When the (11-20) surface of ZnIn4P4S (R3m) (4.1 Å film) is calculated with r²SCAN, the specific surface energy is 0.54 J m-2.
We ran EAM (force field) on Fe$_{5}$CoPt$_{4}$ intermetallic (Pmmm, orthorhombic) and found that its average volume per atom is 12.5 Å³ per atom.
When Re substituting for Ti in LiNbO3-type ZnTiO3 (R3c) (1 in 8) is calculated with HSE06 (remark: doubtful: differences from other cells or methods may come from unequal k-meshes, smearings or other settings), the maximum local spin moment is 1.715 μ_B.
When a neutral P monovacancy (site 3 of 7) in indium gallium aluminum phosphide In$_{4}$Ga$_{2}$AlP$_{7}$ (R3m, rhombohedral) (42-atom simulation cell) is calculated with AM05 (remark: doubtful), the total spin moment per cell is 0.455 μ_B and the maximum local spin moment is 0.087 μ_B.
We ran HISS on a Sn substitutional on Ge (site 2 of 3) in Ge$_{3}$Zr$_{2}$TiO$_{9}$ (P3, trigonal) (1 in every 9 substituted) and found that its calculated largest E$_{g}$ near the Fermi energy is 4.146 eV and its calculated HOMO-LUMO gap is 4.146 eV.
We ran PBEsol on Cu4Hg2Si2S4TeSe3 (P1) and found that its mixing energy relative to Cu$_{2}$HgSiS$_{2}$Se$_{2}$ and Cu$_{2}$HgSiS$_{2}$Te$_{2}$ in the C2 structure is 5.825 meV atom⁻¹.
We ran PET-OMat-S (machine-learned potential) on a (100)-oriented surface of MoPtNi$_{2}$ intermetallic (I4/mmm, tetragonal) (5.6 Å thick film) and found that its specific surface energy is 2.44 J m-2.
We ran PBEsol on a Ga substitutional on Hg in HgGeSe (P3m1, trigonal) (dopant: Ga, 16.7%) and found that its density of states N(E) averaged over approximately E$_{F}$ ± 0.4 eV is 0.288 states/eV per atom.
When the (101) surface of NiCu4 (I4/mmm) (5.0 Å film) is calculated with HSE06, the density of states N(E) averaged over approximately E$_{F}$ ± 0.2 eV is 0.334 states/eV per atom.
When an O substitutional on P in barium palladium phosphide BaPd$_{2}$P$_{4}$ (I4/mmm, tetragonal) (1 in every 16 substituted) is calculated with HSE06, the substitution energy E$_{sub}$ is -0.47 eV.
When a (100)-oriented surface of calcium platinum aluminum silicide CaPt$_{2}$AlSi (P4/nmm, tetragonal) (4.1 Å thick film) is calculated with HSE12 (remark: doubtful), the workfunction is 3.46 eV.
When a Ga$_{2}$Ge$_{2}$O$_{7}$(010) slab (P2$_{1}$/c, monoclinic) (9.7 Å thick film) is calculated with r²SCAN, the calculated E$_{g}$^dir is 2.671 eV.
We ran LDA on SnZrO3 (R-3) and found that its m$_{h}$* (harmonic average over directions) is 0.569 m_0.
When N substituting for O (next to 2 Sc and 1 W) in Sc2WBiO8 (Cmmm) (1 in 16) is calculated with r²SCAN, the density of states N(E) averaged over approximately E$_{F}$ ± 0.4 eV is 0.096 states/eV per atom.
When BiSb3Te6 (P21/m) is calculated with PET-MAD-S 1.6 (machine-learned potential), the formation energy from the elements is -0.16 eV/atom.
When Mn substituting for W (14-fold site) in TaW7 (Pm-3) (7.14% Mn) is calculated with r²SCAN, the unit-cell parameter a is 5.050 Å, the ⟨d$_{NN}$⟩ (dopant site, 14-fold coordination) is 2.921 Å and the ΔV/V (per-atom volumes) is -1.796 %.
We ran r²SCAN on the neutral O interstitial in UPS (P4/nmm, tetragonal) (24-atom simulation cell) and found that its density of states N(E) averaged over approximately E$_{F}$ ± 0.4 eV is 0.776 states/eV per atom, its spin polarization near the Fermi level is 68.78 %, its total spin moment per cell is 18.85 μ_B and its maximum local spin moment is 2.366 μ_B.
We ran HSEsol on a Tl$_{2}$WCl$_{4}$Br$_{2}$(110) slab (C2/m, monoclinic) (11.4 Å thick film) (remark: doubtful) and found that its electron affinity is 4.72 eV.
We ran optPBE-vdW on RhAl3 (Pnma) and found that its average volume per atom is 16.1 Å³ per atom.
We ran PET-OMAD-S (machine-learned potential) on Mg4Sc5Rh (P4/mmm) (remark: without LO-TO splitting) and found that its ω$_{max}$(Γ) is 273 cm^-1.
We ran r²SCAN+SOC on the (10-11) surface of Ti2Se3 (R-3c) (10.3 Å film) and found that its ionization potential is 5.09 eV.
We ran HISS on a (010)-oriented surface of titanium vanadium oxide TiVO$_{4}$ (P2$_{1}$/m, monoclinic) (3.7 Å thick film) and found that its electron affinity is 4.16 eV.
When Rh3Sn (Pm-3m) is calculated with HSE06, the density of states N(E) averaged over approximately E$_{F}$ ± 0.4 eV is 0.570 states/eV per atom.
We ran HSE06 on neutral antisite Y on the Sr sublattice in SrYGa intermetallic (P4/nmm, tetragonal) (24-atom supercell, referenced to the pure elements) (remark: doubtful: it includes the strain energy of another functional's geometry) and found that its formation enthalpy is 0.39 eV.